crystal, symmetry, case, theory, remark, formation energy E_f [eV]
Sn2Ge3SiN8, R3m, "Sn_{Ge} (q = 0), 28-atom cell, μi = μi(pure element)", HSE, doubtful: it includes the strain energy of another functional's geometry, 0.83
NaBa2Ta3O9, P-3m1, "V_{Ba} (q = 0), 30-atom cell, μi = μi(pure element)", HSE, doubtful: it includes the strain energy of another functional's geometry, 2.05
Ti2NbZn, I4/mmm, "N_{i} (q = 0), 36-atom cell, μi = μi(pure element)", MACE-MPA-0 (machine-learned potential), -, -2.58
Sb2STe2, Cm, "neutral S vacancy (6-fold site), 30-atom cell, from the pure elements", HSE06+D3(BJ), doubtful: it includes the strain energy of another functional's geometry, 1.87
HfZr3S4Se4, P1, "V_{Zr} (q = 0) (site 3 of 3), 24-atom cell, μi = μi(pure element)", r²SCAN, doubtful: it includes the strain energy of another functional's geometry, 7.14
Na3Ca3AlP4, P63mc, "neutral P-on-Al antisite, 44-atom cell, from the pure elements", MACE-MPA-0 (machine-learned potential), -, 1.76
SnGe4S4Se, Cm, "V_{S} (q = 0) (site 4 of 4), 30-atom cell, μi = μi(pure element)", HSE, doubtful: it includes the strain energy of another functional's geometry, 1.42
TiPtPd, Pnma, "V_{Pd} (q = 0), 24-atom cell, μi = μi(pure element)", PET-OMAD-S (machine-learned potential), -, 1.99
Hf2ZrS4Se2, P-3m1, "Zr_{Hf} (q = 0), 36-atom cell, μi = μi(pure element)", HSE06+D3(BJ), doubtful: it includes the strain energy of another functional's geometry, 0.05
VPd4Cu3, Pmma, "neutral Pd-on-V antisite, 32-atom cell, from the pure elements", SevenNet-0 (machine-learned potential), -, 0.31
SnGe, P3m1, "V_{Ge} (q = 0) (site 1 of 6), Ge-rich case, periodic cell with 36 atoms", SG4, doubtful: it includes the strain energy of another functional's geometry, 1.33
Hf3Zr3TaN8, R-3m, "neutral N vacancy (5-fold site), 30-atom cell, from the pure elements", vdW-DF3-opt1, doubtful: it includes the strain energy of another functional's geometry, 3.62